With ωB97M-V//r²SCAN+rVV10, we obtain for tricarbonyl(2,3-dimethylbutadiene)ruthenium adsorbed on a full inhibitor layer of butylphosphonic acid (bound by BuPO3H2 + OH* → PC4H10O3* + H2O; 3.4 per nm²) on amorphous SiO2 with 4.1 OH per nm² (1.45 nm² cell) (remark: not checked against measurements; one patch of a glass that a learned potential made; the slab has a lower form) a molecular adsorption energy (negative if bound) of -0.83 eV.
Calculations on trimethoxy(phenyl)silane adsorbed on amorphous Si3N4 with 4.3 NH2 and 4.3 NH per nm² (1.16 nm² cell) with HSE06-D3(BJ)//r²SCAN+rVV10 (remark: not checked against measurements; one patch of a glass that a learned potential made; the reference surface relaxed to a lower form; the slab has a lower form) yield a molecular adsorption energy (negative if bound) of -1.11 eV.